DFT results

When the (11-20) surface of Zn2AsBr [R3m] (8.1 Å film) is calculated with PET-OMAD-S (machine-learned potential), the surface energy is 0.20 J m⁻².
We ran WC on the (11-20) surface of wurtzite AlSb [P63mc] (13.1 Å film) (remark: doubtful: it includes the strain energy of another functional's geometry) and found that its surface energy is 0.59 J m⁻².
When the (001) ordered Sn$_{0.5}$Ge$_{0.5}$O$_2$ surface [P$\bar{4}$2$_1$m, #113] (t$_{film}$ = 6.1 Å) is calculated with r2SCAN meta-GGA (remark: doubtful: it includes the strain energy of another functional's geometry), the surface energy is 1.35 J m⁻².
When the (110) fluorite strontium difluoride surface (t$_{film}$ = 12.0 Å) is calculated with GGA-PBE, the surface energy is 0.67 J m⁻². Measurements on SrF2 (fluorite, Fm-3m) find a surface energy of 0.356 J/m² (controlled cleavage).
When the (100) surface of C54 TiGe2 [Fddd] (3.7 Å film) is calculated with rev-vdW-DF2 (remark: doubtful: it includes the strain energy of another functional's geometry), the surface energy is 1.64 J m⁻².
When the rhombohedral In2GaAlSb4(11-20) surface [R3m] (film thickness 11.4 Å) is calculated with MACE-MPA-0 (machine-learned potential), the surface energy is 0.42 J m⁻².
We ran GGA-PBEsol on the (11$\bar{2}$0) NbTi$_2$ZrN$_4$ surface [R3m, #160] (t$_{film}$ = 7.7 Å) and found that its surface energy is 2.78 J m⁻².
We ran GGA-PBE on the (001) bcc elemental iron surface (t$_{film}$ = 4.3 Å) and found that its surface energy is 2.53 J m⁻². Measurements on Fe (δ, Im-3m) find a mean surface energy of 2.08 J/m² (solid at melting point).
When the (110) NiCoFe$_2$ surface [P4/mmm, #123] (t$_{film}$ = 4.1 Å) is calculated with GGA-PBEsol, the surface energy is 2.25 J m⁻².
When the (110) zinc blende niobium mononitride surface [F$\bar{4}$3m, #216] (t$_{film}$ = 10.1 Å) is calculated with r2SCAN meta-GGA, the surface energy is 0.98 J m⁻².
When the (001) Cr$_3$Se$_4$ surface [C2/m, #12] (t$_{film}$ = 16.8 Å) is calculated with DFT-LDA (remark: doubtful: it includes the strain energy of another functional's geometry), the surface energy is 1.43 J m⁻².
When the (001) bcc tantalum metal surface (t$_{film}$ = 16.4 Å) is calculated with GGA-PBEsol, the surface energy is 2.74 J m⁻². Measurements on Ta (Im-3m) find a mean surface energy of 2.5 J/m² (solid at melting point).
When the (110) surface of WGeSi [P4/mmm] (6.9 Å film) is calculated with GGA-PBE (remark: doubtful: it includes the strain energy of another functional's geometry), the surface energy is 1.94 J m⁻².
When the (11$\bar{2}$0) ordered Na$_{1.5}$Li$_{1.5}$Bi surface [P$\bar{6}$m2, #187] (t$_{film}$ = 7.8 Å) is calculated with PET-OMAD-S+D3(BJ) (machine-learned potential), the surface energy is 0.62 J m⁻².
When the (110) ReMoS$_2$Te$_2$ surface [Imm2, #44] (t$_{film}$ = 5.1 Å) is calculated with PET-MAD-S 1.6 (machine-learned potential), the surface energy is 0.60 J m⁻².
We ran DFT-LDA on the (110) NiPdSi$_2$ surface [Pmm2, #25] (t$_{film}$ = 9.1 Å) (remark: doubtful: it includes the strain energy of another functional's geometry) and found that its surface energy is 1.11 J m⁻².